Calculated properties

crystal, symmetry, case, theory, defect formation energy [eV]
ordered RuGe0.25Si0.75, #146, "neutral Ru-on-Ge antisite defect (Ru_Ge), 32-atom cell, from the pure elements", PET-OMAD-S (machine-learned potential), 2.18